formula & symmetry & system & method & remark & surface energy per unit area [J m⁻²] & observed \\
\hline
(11$\bar{2}$0) Ti$_{2}$Co$_{3}$Al$_{3}$ surface & R3m & 4.1 Å film & EAM (force field) & - & 1.49 & - \\
(100) CoNiSi$_{2}$ surface & P2$_{1}$ & 13.2 Å film & GGA-PBEsol & - & 2.15 & - \\
(100) LiFeAs surface & P4/nmm & 5.7 Å film & GGA-PBE & - & 1.12 & - \\
Ti2MoAl & Fm-3m & (110) surface, 6.7 Å film & GGA-PBE & doubtful: it includes the strain energy of another functional's geometry & 2.08 & - \\
(100) NiZrP$_{2}$ surface & P4/nmm & 5.4 Å film & SevenNet-l3i5 (machine-learned potential) & - & 1.44 & - \\
(110) MgCd$_{2}$ZnS$_{2}$O$_{2}$ surface & Amm2 & 7.0 Å film & SevenNet-l3i5 (machine-learned potential) & - & 0.63 & - \\
(11$\bar{2}$0) TiS surface & P$\bar{6}$m2 & 8.1 Å film & LDA & doubtful: it includes the strain energy of another functional's geometry & 2.09 & - \\
(110) Nb$_{2}$Cr$_{2}$CN surface & P4mm & 8.6 Å film & MACE-MPA-0 (machine-learned potential) & - & 1.98 & - \\
MgSc2Ga2 & P4/mbm & (100) surface, 10.8 Å film & r²SCAN & - & 1.56 & - \\
(0001) Pt$_{2}$Ga$_{3}$ surface & P$\bar{3}$m1 & 5.2 Å film & GGA-PBEsol & - & 1.15 & - \\
alpha-quartz SiO2 & P3221 & (0001) surface, 5.4 Å film & r²SCAN & - & 2.56 & SiO2 (quartz, P3121): mean surface energy = 0.78 J/m² (powder) \\
(100) cristobalite-type BAsO$_{4}$ surface & I$\bar{4}$ & 9.0 Å film & GGA-PBEsol & - & 1.38 & - \\
(110) L10 FeNi surface & P4/mmm & 8.7 Å film & AM05 & doubtful: it includes the strain energy of another functional's geometry & 3.09 & - \\
(100) rutile HfO$_{2}$ surface & P4$_{2}$/mnm & 7.3 Å film & GGA-PBE & - & 1.26 & - \\
(110) zinc blende InP surface & F$\bar{4}$3m & 8.4 Å film & revPBE & doubtful: it includes the strain energy of another functional's geometry & 0.49 & surface energy = 0.86 J/m² ((110) face, fracture surface energy) \\
(110) rock salt ZnO surface & Fm$\bar{3}$m & 7.7 Å film & LDA & doubtful: it includes the strain energy of another functional's geometry & 1.87 & - \\